Within hybrid DFT (HSE06), interstitial Ni in 4H-SiC in P63mc is found to have a distance from the Ni atom to its nearest neighbour, C (charge +2) of 2.08 Å, a distance from the Ni atom to its nearest neighbour, C (charge +1) of 1.93 Å and a distance from the Ni atom to its nearest neighbour, C (charge 0) of 1.98 Å.